Compound & Space group & Method & Volume per atom [Å³/atom] \\
\hline
LiAlC & F-43m & PBE0 & 10 \\
Ra2MgMoO6 & Fm-3m & DFT (r2SCAN) & 14 \\
MnIrP & Pnma & DFT (r2SCAN) & 14 \\
Sr2CeO4 & Pbam & DFT (r2SCAN) & 16 \\